Computed values

When the reaction Mo(CO)6 → Mo(CO)5* + CO at a full inhibitor layer of pivalic acid (bound by tBuCOOH + OH* → C5H9O2* + H2O; 2.8 per nm²), less one molecule per cell, on amorphous SiO2 film surface with an areal OH density of 4.1/nm² (lateral cell area 1.45 nm², under 10 Pa of gas) is calculated with transition-state theory on rev-vdW-DF2//r2SCAN+rVV10 (remark: not checked against measurements; one patch of a glass that a learned potential made; the slab has a lower form; with estimated vibrations), the log10 of the net rate per site in s⁻¹ at 150 °C, for this reaction in the absence of competing ones is -10.5, the log10 of the net rate per site in s⁻¹ at 250 °C, for this reaction in the absence of competing ones is -8.4 and the log10 of the net rate per site in s⁻¹ at 350 °C, for this reaction in the absence of competing ones is -7.0.